{"formula": "gaseous Co(SiH3)", "case": "name: (silyl)cobalt", "xc": "ωB97M-V//ωB97X-D3(BJ)", "remark": "a ground state's spin is unsure", "Co 4s share of the extra electron's orbital in the relaxed anion [%]": 51, "Si 3p share of the extra electron's orbital in the relaxed anion [%]": 13, "Si 3s share of the extra electron's orbital in the relaxed anion [%]": 9, "share of the extra electron's orbital in the relaxed anion that lies outside the free atoms' occupied shells [%]": 24, "root-mean-square radius of the extra electron's orbital in the relaxed anion [Å]": 2.6}
{"formula": "gaseous CoS", "case": "name: cobalt monosulfide", "xc": "ωB97M-V//ωB97X-D3(BJ)", "remark": "a ground state's spin is unsure", "Co 4s share of the extra electron's orbital in the relaxed anion [%]": 55, "S 3p share of the extra electron's orbital in the relaxed anion [%]": 18, "share of the extra electron's orbital in the relaxed anion that lies outside the free atoms' occupied shells [%]": 21, "root-mean-square radius of the extra electron's orbital in the relaxed anion [Å]": 2.1}